Calculations on the (100) surface of MgMo₉Zn₇Al₁₈Ge in P1 with the study of adsorption in HSE06+D4 (starting from r2SCAN's structures) yield a HSE06-D4 Ead of N of -1.53 eV. Calculations on the (110) surface of NiOsIr in Imm2 with the study of adsorption in HSE06+D4 (starting from r2SCAN's structures) yield a HSE06-D4 Ead of N of -0.85 eV, a HSE06-D4 Ead of O of 0.10 eV and a ΔE_N* − ΔE_O* at the HSE06-D4 level of -0.95 eV.